Simulation summary

DD-PBE0 on HSE06 geometries gives substitutional cadmium on the aluminum site (Cd_Al) in alpha-aluminium oxide (charge 0, spin 1/2, about C1 symmetry, nucleus: Al with 6 O at 1.84 to 1.97 Å, 1.89 Å from the atom with the most spin) (remark: the isotropic part lacks core polarization) a ²⁷Al Fermi contact coupling A_iso of -10.0 MHz and a b(²⁷Al) = (A_∥ − A_iso)/2 of 0.37 MHz. r2SCAN+rVV10 predicts that a shorted capacitor of tetragonal (P4mm) KNbO3 (001) between LaO-ended LaNiO3(001) electrodes (17 cation planes thick, ending in NbO2, cubic perovskite LaNiO3 strained to fit the film, started as one domain, polarity named as it started, at the interface that the polarization points toward) (remark: not checked against measurements; the film split into two opposed domains, so its polarization and field are only means) has a Nb(film)–O(electrode) contacts per unit interface area of 6.3 per nm², a minimum d(Nb–O) across the interface (film Nb, electrode O) of 1.99 Å, a mean contact distance between the film's niobium and the electrode's oxygen atoms of 1.99 Å, an O(film)–La(electrode) contacts per unit interface area of 25.4 per nm², a minimum d(O–La) across the interface (film O, electrode La) of 2.87 Å and a mean contact distance between the film's oxygen and the electrode's lanthanum atoms of 2.87 Å. RPBE//r2SCAN+rVV10 gives the etch step HF(g) → F (on 1 Si) + H (on 1 N), with the surface's N-Si parted (HF splitting its H-F bond, starting over Si and N) on clean (10-10)-oriented β-Si3N4 surface (cell area 1.32 nm²) (remark: not checked against measurements) an E(TS) − E(adsorbed reactants) of 0.10 eV, a transition-state energy relative to the separated reactants of -0.21 eV and a reverse barrier of 2.05 eV. r2SCAN+rVV10 on rescaled rev-vdW-DF2 geometries predicts that an interstitial fluorine impurity just beneath the (0001) face of titanium (F areal density 1.9 nm⁻², energetically preferred site in the top 2.15 Å of the solid) (remark: the same calculation in rev-vdW-DF2 missed its lab check on pure metals; magnetic, but relaxed without spin) has an E_abs of F (gas ref. HF − 0.5 H2, exothermic negative) of -0.74 eV and a relative energy (on-surface fluorine taken as zero) of 2.55 eV. RPBE//r2SCAN+rVV10 gives the reaction Sn* + 4 F* + 2 HBr(g) → Sn vacancy + SnF2Br2(g) + 2 HF(g) at a top Sn atom (originally bonded to 5 O and 1 F) on fluorinated rutile SnO2(110), with 9.3 F per nm² (1.29 nm² cell) (remark: r2SCAN+rVV10 missed its lab check on which materials etch; sensitive to the slab's thickness) a ΔE_rxn per atom removed (overall reaction) of 1.55 eV. DFT (r2SCAN) gives Ge-substituted GaSb (F-43m, 3.12% Ge occupancy on the Sb site, 5.5×10²⁰ cm⁻³) (regular array of uncharged dopant atoms, r2SCAN+rVV10-optimized cell of the undoped host, spin-orbit effects omitted) (remark: not checked against measurements) an E_V − E_F of 0.251 eV and an E_C − E_F of 0.724 eV. DFT (r2SCAN) gives a vacancy on the indium sublattice next to substitutional gallium on the indium site (V_In–Ga_In) in bixbyite indium sesquioxide (space group Ia-3) (charge state -1, at the In site coordinated by 6 O at 2.13–2.23 Å) (remark: such values missed their lab check) an initial-state O 1s core-level binding energy shift relative to the pristine crystal for an atom 1.3 Å from the defect center of -0.97 eV, an initial-state O 1s core-level binding energy shift relative to the pristine crystal for an atom 2.0 Å from the defect center of 0.86 eV, an initial-state O 1s core-level binding energy shift relative to the pristine crystal for an atom 2.7 Å from the defect center of -0.02 eV, an initial-state ΔBE(O 1s) w.r.t. perfect crystal (one atom at r = 2.8 Å from defect center, 3rd highest value of 3 site types at this r) of -1.34 eV, an initial-state O 1s core-level shift (ΔBE) from pristine bulk for one atom in the shell 2.8 Å from the defect center, ranked 2nd of the shell's 3 site classes by decreasing value of -0.47 eV and an initial-state O 1s core-level binding-energy shift relative to the perfect crystal (single atom 2.8 Å from the defect center, highest value among 3 inequivalent sites at that distance) of -0.04 eV. rev-vdW-DF2//r2SCAN+rVV10 predicts that a neutral Si atom on As's site in clean β2(2×4)-reconstructed GaAs(001) (2.55 nm² supercell) (remark: r2SCAN+rVV10 missed its lab check; a carrier lies partly on the slab's underside; may include the trapping of the dopant's carrier) has a segregation energy from the seventh atomic layer to the top atomic layer, negative if favourable of 0.06 eV, a segregation energy from the seventh atomic layer to the third atomic layer (a fourfold site) (negative if favourable) of 0.02 eV, a segregation energy from the seventh atomic layer to the third atomic layer (a threefold site next to one anion) (negative if favourable) of -0.02 eV and a segregation energy from layer 7 to layer 5, negative if favored of 0.04 eV. r2SCAN+rVV10 predicts that the band of the antisymmetric C-H stretch of CH3 bonded to N (the 2nd highest in wavenumber of 3 such; 7 modes per cell) at the reacting site after the step Ta(NMe2)5 → Ta(NMe2)4* + NMe2* on clean Ru(0001) surface (1.0 nm² surface cell) (remark: not checked against measurements; the product may have lower forms) has an infrared intensity per cell for polarization perpendicular to the surface of 30 km/mol. DFT (PBEsol) predicts that intergranular diffusion of Ti along the Σ13 (510)[001] symmetric tilt grain boundary of bcc Mo (remark: the same calculation in r2SCAN missed its lab check) has a Ti_Mo–V_Mo pair migration barrier along [001] of 1.72 eV, a Ti_Mo–V_Mo pair migration barrier along [1-50] of 3.26 eV, a migration activation energy E_m of interstitial(cy) Ti parallel to [001] of 1.39 eV and a migration activation energy E_m of interstitial(cy) Ti parallel to [1-50] of 4.12 eV. HSE06 on r2SCAN geometries predicts that an O atom (bonded to 1 In and 2 Ga; 3.10 Å from the defect) at an O vacancy holding one H (charge -1; as H on metal; the missing O was bonded to 1 In and 2 Ga; nearest metals Ga at 1.4 Å, Ga at 1.6 Å, In at 2.4 Å, Ga at 2.9 Å and Ga at 3.4 Å) in indium gallium oxide (amorphous, 1 In per 5 Ga) (remark: such values missed their lab check; a learned potential made the glass; metals trap two of the electrons, and in HSE06 such forms are almost never as stable as charge +1) has a ¹⁷O quadrupolar coupling constant C_Q of 6.44 MHz. rev-vdW-DF2 gives the reaction Ir(CH2CHCHCH2)(Cp)* → Ir(CH2CHCHCH2)* + (Cp)* on Ir(211) precovered with 1.6 (Cp) per nm² (supercell area of 1.82 nm²) (remark: the barrier may be too high, as the path starts above the reactants' lowest state; DFT didn't follow the whole path) an Ir-C bond length in the transition state (breaking bond) of 2.12 Å, a ν_imag of the transition state (magnitude, slab frozen) of 70 cm⁻¹, a Bader charge on the adsorbate in the transition state (net) of -0.36 e and a ZPE correction to the forward barrier of -0.12 eV. TASK gives a Si vacancy with added 3 H near the interface of HfO2 on Si(001) (3.1 Å below the upper HfO2/Si(001) interface (interface 1), in the Si) (remark: one site in one model; the same calculation in HSE06 missed its lab check) an E(+1/0) − E_V, with E_V of Si of 0.11 eV and an E(0/-1) − E_V, with E_V of Si of 0.88 eV. RPBE on r2SCAN geometries predicts that germanium diffusion via vacancies in cubic hafnium monocarbide (space group Fm-3m) (on the Hf sublattice, in a pair with one Hf vacancy) (remark: the same calculation in r2SCAN missed its lab check) has an extrinsic diffusion activation energy (fixed vacancy concentration) of 2.97 eV. CCSD(T)//ωB97X-D3(BJ) gives the gas-phase dissociative electron attachment e⁻ + As(SMe)3 → As(SMe)2⁻ + SMe (remark: not checked against measurements) a 0 K thermochemical limit for the reaction of 0.65 eV. HSE06 ΔSCF on r2SCAN+rVV10 geometries predicts that a surface O atom (bonded to Si, and to Mo of the adsorbate; level with the adsorbate-free surface's top heavy atom) beside the adsorbed product of the step O-H* + O-MoCl4* → (O)2MoCl3* + HCl (earlier: MoCl5 binds at O-H and loses Cl as HCl) on amorphous SiO2 with 4.1 OH per nm² (coverage 0.69 per nm²) (remark: its lab check passed, but had no case like this; one small patch, and a learned potential made the glass; the surface is metastable, as it has a lower form; the product may have lower forms) has an E_B(O 1s) (adsorbate-free surface E_vac = 0, calibrated to one experimental line) of 538.79 eV and a ΔBE(O 1s) vs. the substrate peak of 0.62 eV.